First-principles data

1. one Zr atom filling a single Ta vacancy 0.8 Å beneath the Si-terminated (10-12) facet of TaSi2: rev-vdW-DF2 (remark: this method missed its lab check on pure metals) substitution energy (Zr taken from solid Zr, Ta returned to solid Ta) -0.52 eV, segregation energy (from the like site 4.2 Å deep, negative if this site is favored) -0.38 eV
2. substitutional Zr at a site 4.6 Å below the Pt(111) surface: BEEF-vdW on rescaled rev-vdW-DF2 geometries (remark: the same calculation in rev-vdW-DF2 missed its lab check on pure metals) substitution energy (Zr taken from solid Zr, Pt returned to solid Pt) -4.32 eV
3. Pd in place of one Si atom 0.3 Å below the Si-terminated C49-TiSi2(021) surface, axes a < c < b: rev-vdW-DF2 (remark: this method missed its lab check on pure metals; the real surface would probably be partly covered by its own adatoms) substitution energy (Pd taken from solid Pd, Si returned to solid Si) -0.29 eV, segregation energy (from the like site 5.1 Å deep, negative if this site is favored) -0.36 eV
4. Mg substituting for Ru in amorphous Ru50Zr50, mean over sites: PBEsol on r2SCAN geometries (remark: not checked against measurements; a learned potential made the glass) substitution energy (against bulk Mg and bulk Ru) 0.79 eV
5. substitutional Ir at a site 2.5 Å below the Cu(110) surface: rev-vdW-DF2 (remark: this method missed its lab check on pure metals) substitution energy (Ir taken from solid Ir, Cu returned to solid Cu) 0.48 eV, segregation energy (from the like site 3.7 Å deep, negative if this site is favored) 0.25 eV
6. Ga in place of one Si atom in the top plane of the Mo/Si-terminated tetragonal MoSi2(110) surface: BEEF-vdW on rescaled rev-vdW-DF2 geometries (remark: the same calculation in rev-vdW-DF2 missed its lab check on pure metals) substitution energy (Ga taken from gaseous GaH3 minus 3/2 H2, Si returned to solid Si) -1.31 eV, segregation energy (from the like site 4.5 Å deep, negative if this site is favored) -0.66 eV
7. Ti in place of one Co atom 3.8 Å below the Co/Si-terminated CoSi2(110) surface, Ti relaxes off the site: rev-vdW-DF2 (remark: this method missed its lab check on pure metals; metastable, as the impurity lies lower away from the site) substitution energy (Ti taken from solid Ti, Co returned to ferromagnetic solid Co) 1.91 eV
8. Sc in place of one Ir atom 2.3 Å below the Al/Ir-terminated IrAl(110) surface: BEEF-vdW on rescaled rev-vdW-DF2 geometries (remark: the same calculation in rev-vdW-DF2 missed its lab check on pure metals) substitution energy (Sc taken from solid Sc, Ir returned to solid Ir) 0.40 eV, segregation energy (from the like site 4.4 Å deep, negative if this site is favored) -0.97 eV
9. Ir substituting for one Co atom at a depth of 0.9 Å in Co/Si-terminated CoSi(100): r2SCAN+rVV10 on rescaled rev-vdW-DF2 geometries (remark: the same calculation in rev-vdW-DF2 missed its lab check on pure metals; the slab may have a lower magnetic state; the clean slab may be magnetic) substitution energy (Ir taken from solid Ir, Co returned to ferromagnetic solid Co) -0.47 eV
10. H substituting for one Rh atom 4.5 Å beneath the stepped Rh(211) surface, H sits at the side of the vacancy, whose formation is included: RPBE on rescaled rev-vdW-DF2 geometries (remark: the same calculation in rev-vdW-DF2 missed its lab check on pure metals) substitution energy (H taken from gaseous ½ H2, Rh returned to solid Rh) 1.74 eV
11. Sc on one N site 4.3 Å below the TiN(100) surface, Sc relaxes off the site: BEEF-vdW on rescaled rev-vdW-DF2 geometries (remark: the same calculation in rev-vdW-DF2 missed its lab check on pure metals) substitution energy (Sc taken from solid Sc, N returned to gaseous NH3 minus 3/2 H2) 9.53 eV
12. Pd in place of one Ru atom 3.0 Å below the Ru(10-10) surface: rev-vdW-DF2 (remark: this method missed its lab check on pure metals) substitution energy (Pd taken from solid Pd, Ru returned to solid Ru) 0.60 eV, segregation energy (from the like site 4.6 Å deep, negative if this site is favored) 0.16 eV
13. P substituting for Hf in amorphous Hf41Si11N48, mean over sites: PBEsol on r2SCAN geometries (remark: not checked against measurements; a learned potential made the glass) substitution energy (against bulk P and bulk Hf) 2.99 eV
14. Na substituting for Cu in amorphous Cu50Zr50, mean over sites: PBEsol on r2SCAN geometries (remark: not checked against measurements; a learned potential made the glass) substitution energy (against bulk Na and bulk Cu) 2.61 eV
15. one Sb-for-Al substitution 2.9 Å deep in NiAl(100) with Al termination: rev-vdW-DF2 (remark: this method missed its lab check on pure metals; the clean slab may be magnetic) substitution energy (Sb taken from gaseous SbH3 minus 3/2 H2, Al returned to solid Al) 0.67 eV
16. Nb on Ru's site in amorphous Ru72B28, mean over sites: r2SCAN (remark: not checked against measurements; a learned potential made the glass) substitution energy (against bulk Nb and bulk Ru) -0.96 eV
17. La substituting for Ta in amorphous TaB2, mean over sites: RPBE on r2SCAN geometries (remark: not checked against measurements; a learned potential made the glass) substitution energy (against bulk La and bulk Ta) 2.77 eV
18. one Sc atom filling a single Ti vacancy 4.0 Å beneath the Al-terminated (110) facet of Al3Ti: BEEF-vdW on rescaled rev-vdW-DF2 geometries (remark: the same calculation in rev-vdW-DF2 missed its lab check on pure metals) substitution energy (Sc taken from solid Sc, Ti returned to solid Ti) 0.21 eV
19. Re substituting for Nb in amorphous Ni60Nb40, mean over sites: r2SCAN (remark: not checked against measurements; a learned potential made the glass; only 2 sites gave a value) substitution energy (against bulk Re and bulk Nb) 0.37 eV
20. substitutional Ir at a top-layer Si site of the Si/Ti-terminated Ti5Si3(0001) surface: RPBE on rescaled rev-vdW-DF2 geometries (remark: the same calculation in rev-vdW-DF2 missed its lab check on pure metals) substitution energy (Ir taken from solid Ir, Si returned to solid Si) 0.45 eV
21. Ge on Ta's site in amorphous Ta50N32O18, mean over sites: r2SCAN (remark: not checked against measurements; a learned potential made the glass) substitution energy (against bulk Ge and bulk Ta) 1.78 eV
22. Hf on Ta's site in amorphous Ta39Al14N47, mean over sites: r2SCAN (remark: not checked against measurements; a learned potential made the glass) substitution energy (against bulk Hf and bulk Ta) -0.97 eV
23. Pd_Sc defect in the topmost plane of the Sc-terminated (010) surface of ScSi, axes c < a < b: rev-vdW-DF2 (remark: this method missed its lab check on pure metals) substitution energy (Pd taken from solid Pd, Sc returned to solid Sc) 0.85 eV, segregation energy (from the like site 4.8 Å deep, negative if this site is favored) -0.65 eV
24. Re substituting for Ni in amorphous Ni55W45, mean over sites: PBEsol on r2SCAN geometries (remark: not checked against measurements; a learned potential made the glass) substitution energy (against bulk Re and bulk Ni) 0.38 eV
25. Pd_Si defect in the topmost plane of the Si-terminated (011) surface of IrSi, axes b < a < c: r2SCAN+rVV10 on rescaled rev-vdW-DF2 geometries (remark: the same calculation in rev-vdW-DF2 missed its lab check on pure metals) substitution energy (Pd taken from solid Pd, Si returned to solid Si) 2.05 eV
26. one In atom filling a single Zr vacancy 1.1 Å beneath the Si-terminated (021) facet of ZrSi2, axes c < a < b, In relaxes off the site: rev-vdW-DF2 (remark: this method missed its lab check on pure metals) substitution energy (In taken from gaseous InH3 minus 3/2 H2, Zr returned to solid Zr) 0.53 eV
27. Ga on W's site in amorphous W4N, mean over sites: RPBE on r2SCAN geometries (remark: not checked against measurements; a learned potential made the glass) substitution energy (against bulk Ga and bulk W) 0.16 eV
28. Ge on Ta's site in amorphous TaC, mean over sites: r2SCAN (remark: not checked against measurements; a learned potential made the glass) substitution energy (against bulk Ge and bulk Ta) 3.64 eV
29. substitutional Zr at a site 1.4 Å below the Mo(100) surface: r2SCAN+rVV10 on rescaled rev-vdW-DF2 geometries (remark: the same calculation in rev-vdW-DF2 missed its lab check on pure metals) substitution energy (Zr taken from solid Zr, Mo returned to solid Mo) 0.08 eV, segregation energy (from the like site 4.6 Å deep, negative if this site is favored) -0.17 eV
30. substitutional Ir on one Si site 0.5 Å below the Si-terminated (112) surface of tetragonal WSi2: r2SCAN+rVV10 on rescaled rev-vdW-DF2 geometries (remark: the same calculation in rev-vdW-DF2 missed its lab check on pure metals) substitution energy (Ir taken from solid Ir, Si returned to solid Si) 0.12 eV, segregation energy (from the like site 4.4 Å deep, negative if this site is favored) -2.43 eV
31. Rh substituting for one Al atom at a depth of 4.9 Å in Al/Sc-terminated Al3Sc(111): RPBE on rescaled rev-vdW-DF2 geometries (remark: the same calculation in rev-vdW-DF2 missed its lab check on pure metals) substitution energy (Rh taken from solid Rh, Al returned to solid Al) -0.95 eV
32. one Rh-for-Si substitution 3.2 Å deep in Mo3Si(110) with Si termination: r2SCAN+rVV10 on rescaled rev-vdW-DF2 geometries (remark: the same calculation in rev-vdW-DF2 missed its lab check on pure metals) substitution energy (Rh taken from solid Rh, Si returned to solid Si) 1.35 eV